First-principles data

crystal & symmetry & method & bulk modulus B$_{0}$ [GPa] \\
\hline
Hg2CdTe3 & P3m1 & Stillinger-Weber (force field) & 42 \\
AlCoFeMn & F-43m, No. 216 & GGA-PBEsol & 216 \\
HfWO4 & P4/mmm & GGA-PBE & 274 \\
AlZnPdLu & F-43m, No. 216 & GGA-PBE & 100 \\